First-principles data

Formula, Space group, Theory, Remark, Result
monoclinic As1 Au1 Ba5, P2₁/m, r²SCAN+rVV10, -, elastic constant C44 7.6 GPa; elastic constant C55 7.1 GPa; elastic constant C66 3.7 GPa; elastic constant C15 1.2 GPa; elastic constant C25 -0.9 GPa; elastic constant C35 -2.8 GPa
orthorhombic Mn1 Nb3, Cmcm, r2SCAN meta-GGA, -, net magnetization 0.00 μ_B/atom
hexagonal Ag1 In3 Pd2 Y3, P-62m, r2SCAN meta-GGA, "metallic, and in good metals electrons carry most of the heat", electronic thermal conductivity from the Wiedemann–Franz law at 300 K 21 W/m-K; Pugh's ductility index (B/G) 2.34; speed of sound (longitudinal) 4.24 km/s; shear sound velocity 2.21 km/s; average sound velocity 2.48 km/s; Debye temp. 262 K; minimum lattice thermal conductivity 0.61 W/m-K
orthorhombic Ba2 O1 S1, Pmn2₁, r²SCAN+rVV10, -, barium 5p occupation number per atom 6.0; Ba 5p-band center vs. VBM (occupied states) -11.43 eV; oxygen 2p occupation number per atom 5.4; O 2p-band center vs. VBM (occupied states) -1.04 eV; sulfur 3p occupation number per atom 5.4; S 3p-band center vs. VBM (occupied states) -0.88 eV